NaZnCdInS₄ (P1, no. 1), P1 chemical order, 80% hetero-pairs by MACE-MPA-0 (machine-learned potential) → atomic volume 25.0 A^3/atom